* Mn2HF (space group P-4m2, #115): DFT-PBE density 4.797 g/cm³, mean distance to the nearest neighbour 1.869 Å, lattice constant a 2.902 Å, lattice constant c 5.339 Å, mean distance from the Mn site to its 2 nearest neighbours 1.749 Å
* Ti3CoSi3Ge (space group Pm): DFT-PBE density 5.146 g/cm³, mean distance to the nearest neighbour 2.464 Å, lattice constant a 4.959 Å, lattice constant b 3.683 Å, lattice constant c 6.772 Å, β of the conventional cell 110.3 °